Calculated properties

We ran PBEsol on Zn₃NCl₂I (space group Pm, No. 6) and found that its ε(0) is 8.7.
When Cs₆H₄IBr (space group C2/m, No. 12) is calculated with r2SCAN, the ε(0) is 7.6.
We ran PBEsol on ordered Mg₀.₄Zn₀.₆Se₀.₈Te₀.₂ (space group Imm2, No. 44) (remark: doubtful) and found that its ε(0) is 9.4.
We ran PBEsol on Cd2SiS4 (space group I-42m) (on the lattice of Hg2SiS4) and found that its ε(0) is 9.1.
We ran r2SCAN+D3(BJ)-ATM on C (space group Fd-3m) (+3.38% shear strain between [001] and [110]) and found that its ε(0) is 5.8. Measurements on unstrained C (diamond, Fd-3m) find a static permittivity of 5.5 (298 K).
When BaAg2SiS4 (space group I222) is calculated with r2SCAN, the ε(0) is 11.2.
We ran r2SCAN on TlLiNa₂I₄ (space group Cmmm, No. 65) ((010) biaxial strain, ε = -0.5%) and found that its ε(0) is 13.5.
We ran PBEsol on ordered Zn₀.₂Cd₀.₈S₀.₂Se₀.₈ (space group Imm2, No. 44) (remark: doubtful) and found that its ε(0) is 11.2.
We ran PBEsol on Ga2Al5N7 (space group R3m) and found that its ε(0) is 9.0.
When Zn₂AsBr (space group I4̄2d, No. 122) is calculated with PBEsol (remark: doubtful), the ε(0) is 13.6.
We ran PBEsol on In₃Ir₃Zr₂HfMg₃ (space group Imm2, No. 44) (remark: doubtful) and found that its ε(0) is 36.3.
When PdSrH₄ (space group Immm, No. 71) (+1.5% shear deformation between [001] and [100]) is calculated with PBEsol, the ε(0) is 12.5.
We ran r2SCAN on CdBeO₂ (space group I4̄2d, No. 122) (P = 3 GPa) and found that its ε(0) is 11.2.
When TiO₂ (space group C2/m, No. 12) is calculated with r2SCAN, the ε(0) is 53.2. As measured, TiO2 (tetragonal) has a static permittivity of 100 (at 1 MHz).
When PbLi₂Cl₄ (space group C2/m, No. 12) is calculated with PBEsol, the ε(0) is 9.4.
We ran r2SCAN+D3(BJ)-ATM on ThCa₂S₄ (space group Cmmm, No. 65) and found that its ε(0) is 10.9.
We ran LDA on TaSe₂H (space group R3m, No. 160) and found that its ε(0) is 11.3.
We ran PBEsol on SnCs₂Sb₂ (space group Ibam, No. 72) (remark: doubtful) and found that its ε(0) is 12.4.
We ran r2SCAN on Al₄GaInP₂As₄ (space group Cm, No. 8) ((100) biaxial strain, ε = +1%) and found that its ε(0) is 11.2.
When SrBaNaO₆I (space group R3, No. 146) is calculated with PBEsol, the ε(0) is 8.5.
We ran r2SCAN on Ca₂RbO₆At (space group R3̄, No. 148) and found that its ε(0) is 9.1.
When LiVN2 (space group I-42d) is calculated with r2SCAN, the ε(0) is 20.0.
We ran PBEsol on CuScBaSe₃ (space group Cmcm, No. 63) (remark: doubtful) and found that its ε(0) is 20.3.
We ran r2SCAN on LuBa₂O₃Cl (space group P4/nmm, No. 129) and found that its ε(0) is 23.0.
When Zn₂BeS₃ (space group Imm2, No. 44) (P = 6 GPa) is calculated with r2SCAN+D3(BJ)-ATM, the ε(0) is 7.6.
When CoNbSi (space group F4̄3m, No. 216) (under uniaxial strain of +4.5% in the [111] direction, other dimensions fixed) is calculated with PBEsol (remark: doubtful), the ε(0) is 35.3.
We ran r2SCAN on beta′-MoO₃ ((001) biaxial strain, ε = -2%) and found that its ε(0) is 46.1. Measurements on unstrained MoO3 (Pnma) find a static permittivity of 18 (298 K, at 1-40 kHz).
When ordered Sn₀.₇₅Ge₀.₂₅O₂ (space group P4̄m2, No. 115) ((110) biaxial strain, ε = -2%) is calculated with PBEsol, the ε(0) is 17.0.
When SrO₃ (space group Aea2, No. 41) (+3% shear deformation between [100] and [010]) is calculated with r2SCAN+D4, the ε(0) is 8.9.
When ordered Sr₀.₅Ca₀.₅LiP (space group P3̄m1, No. 164) is calculated with PBEsol, the ε(0) is 27.3.
We ran LDA on KBrCl₂ (space group R3̄m, No. 166) (using the RbBrCl₂ cell parameters) and found that its ε(0) is 14.4.
We ran r2SCAN on TiSiC2 (space group R3m) (+2% biaxial strain in the (0001) plane, other dimensions held) and found that its ε(0) is 18.4.